Calculated properties

At the r²SCAN ΔSCF on r²SCAN+rVV10 geometries level, a surface Al atom (bonded to F and 4 O, and to C of the adsorbate; 1.8 Å below the adsorbate-free surface's top heavy atom) beside intact adsorbed CO on amorphous Al2O3 with a surface fluorine density of 7.2 nm⁻² (surface coverage 0.90 nm⁻²) (remark: its lab check passed, but had no case like this; one small patch, and a learned potential made the glass; the surface is metastable, as it has a lower form; its calibration, in a metal, may not carry over) shows an Al 2p3/2 BE (vs. E_vac of the adsorbate-free surface, one-point calibration to experiment) of 82.01 eV.